Calculations on RhCo3As4 (Pm, no. 6) with GGA-PBEsol yield a bulk modulus of 179 GPa.